Computed values

formula  space group  case  functional  remark  result
otherwise H-covered Si0.25Ge0.75(001)-2×1  -  band of the antisymmetric deformation of GeH3 bonded to Si (4 modes per cell) at the reacting site after the step Ge2H6(g) → GeH3* + GeH3* (at the two atoms of one dimer (bare Si and bare Si)), 2.5 nm² cell  rev-vdW-DF2  the product may have lower forms  harmonic wavenumber (intensity-weighted mean) 847 cm-1
surface-bound SiClCH3 on IrSi (011) in the b < a < c axis setting, Si-terminated  -  -  RPBE//rev-vdW-DF2  the same calculation in rev-vdW-DF2 missed its lab check; some starts fell apart, so it may be short-lived  formation energy (against CH4(g), SiH4(g), HCl(g) and H2(g)) -1.34 eV
α-quartz silica  P3<sub>2</sub>21  O<sub>i</sub>–P<sub>Si</sub> complex, in the q = -1 charge state  r2SCAN  such values missed their lab check  initial-state O 1s binding-energy shift from the perfect crystal (one atom 0.8 Å from the defect's centre) -1.78 eV; initial-state O 1s binding-energy shift from the perfect crystal (one atom 1.8 Å from the defect's centre, the lower in value of 2 sorts there) -1.89 eV; initial-state O 1s binding-energy shift from the perfect crystal (one atom 1.8 Å from the defect's centre, the higher in value of 2 sorts there) -1.46 eV; initial-state O 1s binding-energy shift from the perfect crystal (one atom 2.1 Å from the defect's centre) -0.51 eV; initial-state O 1s binding-energy shift from the perfect crystal (one atom 2.2 Å from the defect's centre) -0.65 eV; initial-state O 1s binding-energy shift from the perfect crystal (one atom 2.9 Å from the defect's centre) -1.54 eV
H-covered Si(001)-2×1, strained by −1.5% in its plane  -  reaction SiH2(g) + H* → SiH3* (insertion in a surface bond) at a surface Si atom, 2.29 nm² cell  ωB97M-V//r2SCAN+rVV10  not checked against measurements; a structure isn't fully relaxed  reaction energy (from the separated reactants to the product) -2.68 eV
layered hexagonal (held flat) GaN with Ca on 16.7% of the cation sites and Hf on 16.7% of the cation sites  -  stress-free, one quasi-random Ga32Ca8Hf8N48 cell  LDA  the same calculation in HSE06 missed its lab check  calculated band gap (counting any defect levels) 1.32 eV
CH<sub>2</sub>CHCHCH<sub>2</sub> adsorbed on the Ir(211) surface  -  -  detailed balance with unit sticking on r2SCAN+rVV10//rev-vdW-DF2  the same calculation in rev-vdW-DF2 missed its lab check on binding energies  log10 of the desorption rate constant in s⁻¹ (200 °C) -21.8; log10 of the desorption rate constant in s⁻¹ (300 °C) -14.9; log10 of the desorption rate constant in s⁻¹ (400 °C) -10.0
am-InGaZnO<sub>4</sub>  -  Zn atom (bonded to 4 O; to 3 O without the defect; 2.28 Å from the defect) at interstitial H (charge -1; as a hydroxyl; nearest metals Zn at 2.3 Å, Zn at 2.5 Å, Ga at 2.6 Å, Zn at 2.6 Å and Ga at 2.7 Å)  r2SCAN  such values missed their lab check; a learned potential made the glass; metals trap two of the electrons, and in HSE06 such forms are almost never as stable as charge +1  quadrupole coupling C_Q of ⁶⁷Zn 9.4 MHz; field-gradient asymmetry η 0.87
Pd(111) with one Pd atom 2.3 Å below the surface replaced by In  -  -  BEEF-vdW on rescaled rev-vdW-DF2 geometries  the same calculation in rev-vdW-DF2 missed its lab check on pure metals  substitution energy (In taken from gaseous InH3 minus 3/2 H2, Pd returned to solid Pd) -4.14 eV; segregation energy (from the like site 4.5 Å deep, negative if this site is favored) -0.14 eV
the gas-phase reaction Ti(SiH3)Cl3 → Ti(SiH3)Cl2 + Cl  -  -  a collision-limit estimate on ωB97M-V//PBE0-D3(BJ)  not checked against measurements  log10 of an upper bound on the high-pressure rate constant in s⁻¹ (200 °C) -26.4; log10 of an upper bound on the high-pressure rate constant in s⁻¹ (300 °C) -18.7; log10 of an upper bound on the high-pressure rate constant in s⁻¹ (400 °C) -13.3
β-phase Si<sub>3</sub>N<sub>4</sub> (0001) surface functionalized with NH<sub>2</sub> at 6.0 groups/nm² and NH at 6.0 groups/nm²  -  etch step (*N)SiF3 + MeOH(g) → *NH + SiF3(OCH3)(g) (MeOH breaking the last Si-N back bond; once the site has reacted with 2 HF; the site also has a dative bond), A<sub>cell</sub> = 1.50 nm²  RPBE//r2SCAN+rVV10  not checked against measurements; the reference surface relaxed to a lower form  adsorption energy before reaction (negative if bound) -0.12 eV; reaction energy (from the separated reactants to the separated products) -0.69 eV; reaction energy (from the separated reactants to the adsorbed products, before desorption) -0.60 eV; desorption energy of the gaseous product -0.09 eV
adsorbate-free Ru (0001) facet  -  surface Ru atom (bonded to 9 Ru, and to Ti of the adsorbate; level with the adsorbate-free surface's top heavy atom; one of 2 alike) beside the adsorbed product of the step TiCl2* → TiCl* + Cl* (earlier: TiCl4 dissociates at its bond to Cl, then the fragment gives Cl to the face), adsorption density 0.99 nm⁻²  PBEsol ΔSCF on r2SCAN+rVV10 geometries  its lab check passed, but had no case like this; the product may have lower forms  core-level Ru 3d5/2 binding energy (from the Fermi level, calibrated to one measured line) 279.56 eV; core-level Ru 3d5/2 binding-energy shift (relative to the substrate's own line) -0.44 eV
gas-phase dissociative electron attachment e⁻ + AlMe3(AsH3) → AlMe3⁻ + AsH3  -  -  PBE0-D3(BJ)//ωB97X-D3(BJ)  not checked against measurements  thermochemical threshold energy at 0 K 0.38 eV